- α-cristobalite SiO2(101) with a single-silanol density of 4.9 nm⁻², band of the Si-O stretch of OH bonded to Si (mixed with the bend of OH bonded to Si; motion of the slab's own bonds; 5 modes per cell) at the reacting site before the step O-H* + BCl3 → O-BCl2* + HCl, cell covering 1.6 square nanometres: r2SCAN+rVV10 average length of the stretching bonds 1.630 Å, interatomic force constant along the bond axis, from the Cartesian Hessian 26.4 eV/Å², share of the assigned vibration in the band 51 %